Simulation summary

Formula  Space group  System  Theory  Result
Ge(TeO3)2  P21/c  -  hybrid DFT (HSE06)  theoretical minimum vertical gap between the valence and conduction bands 5.38 eV
RbNa₂SbSe₄(100)  I4̄2m, tetragonal  -  DFT (r2SCAN)  VBM depth below vacuum 6.0 eV
Zr₃Cu₂Zn(100)  Fd3̄m, cubic  -  DFT (r2SCAN)  work function 4.2 eV
TiMoN2  Pmmn  (101) surface  DFT (r2SCAN)  surface formation energy 2.5 J/m2
hexagonal GdCu₅  -  -  DFT (r2SCAN)  bulk modulus B 121 GPa
Hf₂GaN  P6₃/mmc, hexagonal  -  hybrid DFT (HSE06)  theoretical electronic band gap 0.0 eV
HfNi₂(001)  I4/mmm, tetragonal  treated as non-magnetic  DFT (r2SCAN)  work function 4.5 eV
Ba₂FeO₄  P2₁/c, monoclinic  -  DFT (r2SCAN)  bulk modulus B 66 GPa
Al₅Se₈  F4̄3m, cubic  -  DFT (PBEsol)  volume 21 Å^3/atom
LaMg₅Ni₂  Immm, orthorhombic  -  DFT (r2SCAN)  total magnetic moment per atom 0.0 Bohr magnetons per atom
V₃Mo₂O₁₂  Pbcn, orthorhombic  -  DFT (r2SCAN)  modulus of rigidity 36 GPa; Young's modulus (Y) 93 GPa
RbZnAs  P-6m2  -  an optimally tuned hybrid (PBE-based, with a spin-orbit correction)  theoretical Eg,dir − Eg,fund (OT hybrid functional) 0.09 eV